First-principles data

PBEsol predicts that Ge3Sb2Se3Te3 (space group C2/m) has a DOS near EF (about ±0.4 eV) of 0.268 states/eV per atom.
r2SCAN gives HfZr3Ti2N6 (space group Amm2) (-1.5% biaxial strain in the (001) plane) a DOS near EF (about ±0.4 eV) of 0.341 states/eV per atom, a ΔE vs. the undeformed cell of 10.90 meV atom⁻¹ and an average in-plane stress (tensile positive) of -10.34 GPa.
PBE predicts that In2AlP3 (space group P-3m1) (P3m1 order with 33% unlike pairs) has a DOS near EF (about ±0.4 eV) of 0.410 states/eV per atom and a ΔE relative to the P-3m1 ordered structure (33% unlike pairs) of -1.608 meV atom⁻¹.
PBEsol predicts that tungsten disulfide (WS2) (space group Fd-3m) has a DOS near EF (about ±0.4 eV) of 0.461 states/eV per atom.
PBEsol predicts that Hf3Ti2Si3 (space group P6_3/mcm) has a DOS near EF (about ±0.4 eV) of 0.543 states/eV per atom.
PBEsol predicts that CdCoO2 (space group Pmc2_1) (spins alternating (100) planes) (remark: doubtful) has a DOS near EF (about ±0.4 eV) of 0.531 states/eV per atom.
SCAN gives TaMoCN (space group P-6) a DOS near EF (about ±0.4 eV) of 0.172 states/eV per atom.
PBE predicts that gamma′-Fe4C (no spin) has a DOS near EF (about ±0.4 eV) of 2.066 states/eV per atom and a relative energy vs. the run started from ferromagnetic order of 312.1 meV per Fe atom.
PBEsol+D3(BJ) gives PbSi5Ge4C2 (space group Cm) a DOS near EF (about ±0.4 eV) of 0.122 states/eV per atom.
r2SCAN+rVV10 gives AlBAs2 (space group Amm2) a DOS near EF (about ±0.4 eV) of 0.081 states/eV per atom.
SCAN predicts that ZrNb5N6 (space group Cmmm) has a DOS near EF (about ±0.4 eV) of 0.428 states/eV per atom.
PBE gives Cu3SnO (space group P-4m2) (remark: doubtful) a DOS near EF (about ±0.4 eV) of 0.468 states/eV per atom.
PBEsol predicts that Pd3Ni5Si8 (space group Cm) (+1.5% uniaxial strain along [001]) has a DOS near EF (about ±0.4 eV) of 0.312 states/eV per atom.
PBE predicts that LiSr2InSb2 (space group Pmn2_1) (+0.75% shear strain between [010] and [001]) has a DOS near EF (about ±0.4 eV) of 0.306 states/eV per atom, a ΔE vs. the undeformed cell of 0.075 meV atom⁻¹ and a shear component of the stress tensor of 0.103 GPa.
PBEsol gives SrInGe (space group Pnma) a DOS near EF (about ±0.4 eV) of 0.343 states/eV per atom.
PBE gives TiNbTa2Si8 (space group C222) (-2.4% biaxial strain in the (010) plane) a DOS near EF (about ±0.4 eV) of 0.298 states/eV per atom, a ΔE vs. the undeformed cell of 25.47 meV atom⁻¹ and an average in-plane stress (tensile positive) of -12.18 GPa.
WC predicts that NbSiC2 (space group P3m1) has a DOS near EF (about ±0.4 eV) of 0.412 states/eV per atom.
PBEsol predicts that Zr4VCr2N7 (space group C2/m) (on the lattice of Nb4VCr2N7) has a DOS near EF (about ±0.4 eV) of 0.453 states/eV per atom, a degree of spin polarisation around EF of 0.49 % and a largest single-site spin moment (m_max) of 1.801 μB.
PBE+D3(BJ) gives AlBN2 (space group P3m1) (at 1.5 GPa) (remark: doubtful) a DOS near EF (about ±0.4 eV) of 0.249 states/eV per atom.
WC gives Co3Pt3Al2 (space group Fmmm) (no spin) a DOS near EF (about ±0.4 eV) of 1.251 states/eV per atom.
PBE predicts that CaZnFe4O8 (space group R3m) (-4.5% uniaxial strain along [1-100], other dimensions held) (remark: doubtful: the cells may differ in a second way, such as a distortion that only some of them made, so their differences needn't come from the stated change) has a DOS near EF (about ±0.4 eV) of 0.489 states/eV per atom, a degree of spin polarisation around EF of -22.24 %, a largest single-site spin moment (m_max) of 3.567 μB, a ΔE vs. the undeformed cell of 15.16 meV atom⁻¹ and a uniaxial stress (tension positive) of -8.695 GPa.
PBEsol gives LiAg3Ir2O6 (space group C2/m) a DOS near EF (about ±0.4 eV) of 0.483 states/eV per atom, a degree of spin polarisation around EF of -39.38 % and a largest single-site spin moment (m_max) of 0.616 μB.
PBEsol predicts that CrPd3Co2O6 (space group C2/m) (+1.5% biaxial strain in the (001) plane, other dimensions held) has a DOS near EF (about ±0.4 eV) of 0.384 states/eV per atom, a degree of spin polarisation around EF of 15.42 %, a largest single-site spin moment (m_max) of 2.195 μB, a ΔE vs. the undeformed cell of 6.038 meV atom⁻¹ and an average in-plane stress (tensile positive) of 6.026 GPa.
PW91 predicts that MoP (space group P63/mmc) has a DOS near EF (about ±0.4 eV) of 0.445 states/eV per atom.